Computed values

Within transition-state theory on rev-vdW-DF2 on r2SCAN+rVV10 geometries, one HCl molecule in organosilica glass (SiCOH) with Si:CH3 = 3:1 (model composition Si30C10O55H30) (remark: not checked against measurements; the glass is a bond-switching model; may hold only below about 10^5 Pa; uncertain by an order of magnitude or more; a real film may be far more permeable; in some cells one of the path's saddles is unconfirmed, so the barrier may be too low, or the top is approximate, as no saddle converged, or what the saddle joins is unconfirmed, or a lower path may be missing) is found to have a decadic logarithm of the gas permeability coefficient in mol/(m s Pa), low-concentration limit, 25 °C, median of 5 model cells of -22.8.
gaseous ReH4 (name: rhenium tetrahydride) was studied in B2GP-PLYP-D3(BJ)//ωB97X-D3(BJ), where its relative electronic energy of the quartet state (doublet = 0) equals 0.22 eV.
the gas-phase dissociative ionization e⁻ + LaCl3(NHMe2) → LaCl3 + HNMe2⁺ + 2 e⁻ was studied in r2SCAN-D4//ωB97X-D3(BJ) (remark: not checked against measurements), where its thermodynamic threshold (T = 0 K) equals 9.33 eV.
A C atom (bonded to 3 Si at 1.88 Å; 0.0 Å from the defect's centre; 0.4 Å into the amorphous SiO2 from the interface at the Si face (0001) of 4H-SiC) at a C dangling bond (backed by three Si, a C adatom on the hollow site) (charge -1; 0.4 Å into the amorphous SiO2 from the interface at the Si face (0001) of 4H-SiC) in a stack of model 4 of a 4H-SiC slab with SiO2-covered polar surfaces was studied in r2SCAN ΔSCF on HSE06 geometries (remark: atoms' shifts narrowly missed their lab check; one small model of the interface; includes this model's interface dipole), where its C 1s binding energy shift with respect to the average in the interior of defect-free 4H-SiC equals -1.87 eV.
the Σ33 (225)[1-10] symmetric tilt grain boundary in diamond-cubic Si was studied in PBEsol (remark: not checked against measurements), where its grain-boundary energy, γGB equals 0.648 J m⁻².
Within HSE06 (partly with r2SCAN force constants) + T-matrix and Boltzmann transport, Gd on Si's site in 3C-SiC (space group F-43m) (charge -1, no free-carrier scattering, 1e20 defects/cm³) (remark: the same calculation in r2SCAN missed its lab check on dopants that give free carriers; the defect's scattering is probably a little low; from a small supercell, whose images affect the defect strongly) is found to have a mean inverse phonon lifetime at 2 THz from defect-induced force-constant changes alone of 0.48 ns⁻¹, a mean inverse phonon lifetime at 3 THz from defect-induced force-constant changes alone of 3.0 ns⁻¹, a mean inverse phonon lifetime at 4 THz from defect-induced force-constant changes alone of 16 ns⁻¹, a mean inverse phonon lifetime at 6 THz from defect-induced force-constant changes alone of 300 ns⁻¹, a mean inverse phonon lifetime at 8 THz from defect-induced force-constant changes alone of 150 ns⁻¹ and a mean inverse phonon lifetime at 12 THz from defect-induced force-constant changes alone of 44 ns⁻¹.
Within harmonic transition-state theory on optB88-vdW//rev-vdW-DF2, the reaction AlH3(N(CH3)3)* → AlH3* + N(CH3)3* on Ru(0001) precovered with 13.8 Al per nm² (slab area 1.02 × 10⁻¹⁴ cm² per cell) (remark: the same calculation in rev-vdW-DF2 missed its lab check on clean surfaces' barriers; the surface itself rearranges; no saddle, as the path falls straight to the products; may be too fast, as any rise to the separated fragments isn't counted) is found to have a log10 of the probability of reaction per surface impingement from the gas at 300 °C of 0.0.
The etch step CH3Cl(g) → CH3 (on 1 O) + Cl (on 1 Sn) (CH3Cl breaking its C-Cl bond) on clean rutile-type SnO2(110) (simulation box with 1.29 nm² in-plane area) was studied in r2SCAN+rVV10 (remark: not checked against measurements; sensitive to the slab's thickness), where its reactant adsorption energy (negative if bound) equals -1.01 eV and its E(product) − E(separated reactants) equals -2.20 eV.
Within B2GP-PLYP-D3(BJ)//ωB97X-D3(BJ), the gas-phase electron-impact dissociative ionization e + FeCl2(CO) → FeCl2⁺ + CO + 2e (remark: not checked against measurements) is found to have a thermodynamic threshold (T = 0 K) of 10.79 eV.
An O atom (bonded to 3 Ga; 3.25 Å from the defect) at an O vacancy holding two H (charge 0; as two H on metals; the missing O was bonded to 3 Ga; nearest metals Ga at 2.0 Å, Ga at 2.0 Å, Ga at 2.5 Å, Ga at 3.2 Å and Ga at 3.6 Å) in amorphous In-Ga-O with In:Ga = 1:5 was studied in r2SCAN (remark: such values missed their lab check; a learned potential made the glass), where its electric quadrupole coupling constant C_Q of the O-17 nucleus equals 4.01 MHz and its EFG tensor asymmetry equals 0.39.
a short-circuited W(110)/Hf0.5Zr0.5O2(100)/W(110) capacitor with a tetragonal (P42/nmc) film (8 cation planes thick, ordered alloy, clamped to the polar phase's lattice, pseudocubic indices, fourfold axis in the plane along the polar phase's long axis, bcc W strained to fit the film, abrupt single-domain model) was studied in r2SCAN+rVV10 (remark: not checked against measurements), where its minimum in-plane principal strain applied to the electrode to match the film (positive for tension) equals 0.3 % and its electrode ε1 (higher principal value, matched to film, tensile +) equals 2.1 %.
An O atom (bonded to 2 In and 1 Zn at 1.96 to 2.12 Å) in a-InGaZnO4 (low density, 5.53 g/cc) (non-defective cell, melt-quench realization 8) was studied in LAK on r2SCAN geometries (remark: such values missed their lab check; a learned potential made the glass), where its electric quadrupole coupling constant C_Q of the O-17 nucleus equals -3.64 MHz.